AgAl3Sc4 in Pmmm, neutral Al on the Sc site (Al_{Sc}) (next to 4 Ag and 4 Al), 32-atom supercell, referenced to the pure elements
functional: PBEsol
defect formation energy: 0.6 eV

Hf4InTe8 in R-3m, neutral Hf-site vacancy (V_{Hf}) (site 1 of 2), 26-atom supercell, referenced to the pure elements
functional: optB88-vdW
remark: doubtful
defect formation energy: 2.1 eV

BaPdS2, (110) film, with a thickness of about 11 Å
functional: r²SCAN
electron affinity: 2.8 eV

Hf2MgO5 in Cmcm, (001) face, 5.2 Å slab
functional: r²SCAN
ionization energy: 5.7 eV

NaAuPbTe2 in P-1, Sc substituting for Pb, 1 in 6
functional: HSE06
calculated widest gap near the Fermi level: 1.328 eV
calculated gap between filled and empty levels: 0.000 eV

AsIn5N2Sb2 in Cm
functional: r²SCAN+SOC
remark: doubtful: it includes the strain energy of another functional's geometry
energy of formation: 0.0 eV/atom

Ni2Si3SnSr2 in Cm
functional: SevenNet-0 (machine-learned potential)
volume: 20 Å³/atom

Co3Ir2Rh in P3m1
functional: SOGGA
remark: doubtful: it includes the strain energy of another functional's geometry
energy of formation: 0.1 eV/atom

Mn2Ga5, (100) film, about 9 Å thick, with In for the outermost Ga
functional: HSE06
net moment: 0.9 μB/atom

Mg11ScB4N12 in Cm, far pair
functional: PET-OMAD-S (machine-learned potential)
interaction energy of the pair (negative for attraction): 1.162 eV

Ge8Mo3V in Immm
functional: PET-OMAD-S (machine-learned potential)
bulk modulus: 162 GPa

As2Ga3In2N3 in Cm, (010) face, 3.6 Å slab
functional: r²SCAN
ionization energy: 5.5 eV

Zn2SnSiP4 in I-4, As substituting for P, 1 in 16
functional: MN15
calculated widest gap near the Fermi level: 3.265 eV
calculated gap between filled and empty levels: 3.265 eV

Br6CrCs2Li in P-3m1
functional: HSE06
net moment: 0.3 μB/atom

Sr2Ni3 in Cmce
functional: SevenNet-l3i5 (machine-learned potential)
energy of formation: 0.0 eV/atom

Al8LaSc3 in Cm, substitutional Hf impurity at the Sc site (Hf_{Sc}) (next to 12 Al, 3 La and 1 Sc), 1/9 substitution
functional: rev-vdW-DF2
remark: doubtful: it includes the strain energy of another functional's geometry
substitution energy: 0.5 eV

SrTl, (110) film, with a thickness of about 8 Å
functional: WC
work function: 3.2 eV

Cu3Ge in P6_3/mmc
functional: MACE-MPA-0 (machine-learned potential)
volume: 13 Å³/atom

Cu2Ga2ScY in P-3m1, substitutional Pb impurity at the Ga site (Pb_{Ga}), 1/12 substitution
functional: r²SCAN
lattice constant a: 4.280 Å
lattice constant c: 6.830 Å
mean distance from the doped site to its 3 nearest neighbours: 2.616 Å
change in volume per atom: 1.576 %

In3Rh4Sc in C2/m
functional: PBEsol
density of states within about 0.4 eV of the Fermi level: 0.459 states/eV per atom

Al9SrY2 in R-3m, substitutional Ba impurity at the Sr site (Ba_{Sr}), 1/4 substitution
functional: HSE06
substitution energy: 0.0 eV

CaCdPd in Pnma, (010) face, 8.6 Å slab
functional: r²SCAN+D3(BJ)-ATM
remark: doubtful
density of states within about 0.2 eV of the Fermi level: 0.434 states/eV per atom

half-Heusler BiNiZr, substitutional Cu impurity at the Ni site (Cu_{Ni}), 1/8 substitution
functional: WC
remark: doubtful: the cell may not be fully relaxed
density of states within about 0.4 eV of the Fermi level: 0.732 states/eV per atom

CsCaP in P4/nmm, neutral P interstitial, 48-atom cell
functional: r²SCAN+D3(BJ)
net spin moment of the cell: 1 μB
largest spin moment on one atom: 0.195 μB